Calculated properties

Crystal, System, Functional, Remark, Result
"free-standing La2O3 (0001) thin film of 4 cation layers (hexagonal, P-3m1)", "indexed using lattice parameters 3.9, 3.9 and 6.1 Å, 2×2 simulation cell, 3 HCl per 53 Å² added to each of the two surfaces", PBEsol on r2SCAN+rVV10 geometries, "not checked against measurements; the film left that phase as it relaxed, and what it became depends on the search; the phase may yet survive in DFT", "excess energy per surface area (mean of both faces, relative to the crystal and free HCl at 0 K) -1.068 J/m²; energy relative to the bulk hexagonal (P-3m1) phase and free HCl at 0 K -445.2 meV per cation; energy change from the bare film (per HCl taken up, negative if favorable) -2.070 eV"
isolated slab with 6 metal-atom layers built from bulk ferroelectric Pca21 Hf0.5Zr0.5O2 in the (001) orientation, "[001] polar axis, layer-by-layer Hf/Zr ordering, H2O adsorption on both faces (2 per face per 26 Å²), faces assigned by as-cut polarity", HSE06 on r2SCAN+rVV10 geometries, "not checked against measurements; the film left that phase as it relaxed, and what it became depends on the search", "excess energy per surface area (mean of both faces, relative to the crystal and free H2O at 0 K) -0.160 J/m²; energy relative to the bulk monoclinic (P21/c) phase and free H2O at 0 K 23.2 meV per cation"
isolated slab with 5 metal-atom layers built from bulk ferroelectric Pca21 ZrO2 in the (111) orientation, "polar axis [001], HCl-covered surfaces (1 HCl/46 Å² each)", one-shot HSE06 on r2SCAN+rVV10 orbitals and geometries, not checked against measurements; includes the effect of the field from its faces' net charge; it may have no barrier to the lower form; only metastable, "excess energy per surface area (mean of both faces, relative to the crystal and free HCl at 0 K) 0.641 J/m²; energy change from the bare film (per HCl taken up, negative if favorable) -1.728 eV"
unsupported 6-cation-layer HfO2 (110) slab cleaved from the tetragonal P42/nmc phase, "indexed in a 3.6 × 3.6 × 5.2 Å basis, double-sided replacement of oxygen with NH, 1 per side per 26 Å² cell", HSE06 on r2SCAN+rVV10 geometries, "not checked against measurements; the film left that phase as it relaxed, and what it became depends on the search", "excess energy per surface area (mean of both faces, relative to the crystal and free NH3 and H2O at 0 K) 1.665 J/m²"